r²SCAN+rVV10 run on cubic ordered Mg0.75Hg0.25Po [P-43m] finished: average QTAIM atomic volume of Mg = 8.3 Å^3, average QTAIM atomic volume of Hg = 31.9 Å^3, average QTAIM atomic volume of Po = 59.4 Å^3